DFT results

Crystal  Functional  Remark  Calculated band gap Eg excluding band-tail states [eV]
amorphous As27Te64.2Se8.8  r2SCAN+D3  a learned potential made the glass  0.989
glassy Ga12Ge22Si8Se38.3S19.7 (at.%)  r2SCAN+D3  a learned potential made the glass  1.975
glassy Ge26Si7Se67 (at.%)  HSE06  a learned potential made the glass  2.376
amorphous Sb10Si7Te83  HSE06  a learned potential made the glass  1.196
glassy Ge36Si9Te28.6Se26.4 (at.%)  r2SCAN+D3  a learned potential made the glass  1.336
glassy Ge21As9Te47.6Se22.4 (at.%)  r2SCAN+D3  a learned potential made the glass  1.085
glassy Ge13As39S48 (at.%)  HSE06  a learned potential made the glass  2.428
glassy Ge5Si14Te59.1Se21.9 (at.%)  HSE06  a learned potential made the glass  1.545
amorphous As54Se34Te12  HSE06  a learned potential made the glass  1.861
glassy Si18As12Te70 (at.%)  HSE06  a learned potential made the glass  1.516
glassy Ga8As37Te55 (at.%)  HSE06  a learned potential made the glass  1.392
amorphous Sb23As16Te61  HSE06  a learned potential made the glass  1.208
amorphous Ge37Se44.1Te18.9  HSE06  a learned potential made the glass  1.740
glassy Ge18Se65.6S16.4 (at.%)  HSE06  a learned potential made the glass  2.553
glassy Ga12Ge7Te81 (at.%)  r2SCAN+D3  a learned potential made the glass  0.864
glassy Si8As43Se26.9S22.1 (at.%)  r2SCAN+D3  a learned potential made the glass  1.889
glassy Ga5Si14Te72.1Se8.9 (at.%)  r2SCAN+D3  a learned potential made the glass  1.078
glassy Ge11As44Te45 (at.%)  r2SCAN+D3  a learned potential made the glass  1.082